{"compound": "Cu2CaGeS4", "space_group": "I-42m", "method": "r2SCAN", "hole mass (harmonic mean over directions) [m_e]": 0.895}